In₇Pd₂Ca(1 0 0) surface (I4/mmm, No. 139), thickness t = 9.2 Å; GGA-PBEsol; work function φ 4.09 eV